Calculated properties

In8N3As5 [I-4m2, #119], neutral As-site vacancy (V_As) (site 1 of 2), 32-atom cell
functional: DFT-r2SCAN
density of states within about 0.4 eV of the Fermi energy: 0.150 states/eV per atom

GdNiAl [P-62m, #189], Zr substitutional on Gd (Zr_Gd), 1 in 9
functional: DFT-PBEsol
density of states within about 0.4 eV of the Fermi energy: 0.736 states/eV per atom
degree of spin polarisation around EF: 0.32 %
total spin moment per cell: 57.23 μ_B
maximum site-projected spin moment: 7.000 μ_B

ordered Hf0.375Zr0.5Ti0.125N [R-3m, #166], B substitutional on N (B_N) (next to 3 Hf and 3 Zr), 1 in 16
functional: DFT-r2SCAN
density of states within about 0.4 eV of the Fermi energy: 0.328 states/eV per atom

CrCo5As [P4/mmm, #123]
functional: DFT-r2SCAN
remark: doubtful
density of states within about 0.4 eV of the Fermi energy: 0.887 states/eV per atom
degree of spin polarisation around EF: -73.79 %
maximum site-projected spin moment: 2.423 μ_B

Ca2Ir3PdGe4 [P-4m2, #115]
functional: BEEF-vdW
density of states within about 0.4 eV of the Fermi energy: 0.533 states/eV per atom

YTi2Co3 [P4/mmm, #123], Hf substitutional on Ti (Hf_Ti), 1 in 8
functional: SOGGA
density of states within about 0.4 eV of the Fermi energy: 0.911 states/eV per atom
degree of spin polarisation around EF: 0.61 %
total spin moment per cell: 6.755 μ_B
maximum site-projected spin moment: 0.787 μ_B

Mn27Co2 [Cm, #8], far pair
functional: DFT-r2SCAN
remark: doubtful
density of states within about 0.4 eV of the Fermi energy: 0.748 states/eV per atom
degree of spin polarisation around EF: -3.69 %
total spin moment per cell: 26.92 μ_B
maximum site-projected spin moment: 3.856 μ_B
pair binding energy (negative = bound): -1.037 eV

Co2AgS4 [I41/amd, #141], Se substitutional on S (Se_S), 1 in 16
functional: N12
density of states within about 0.4 eV of the Fermi energy: 0.508 states/eV per atom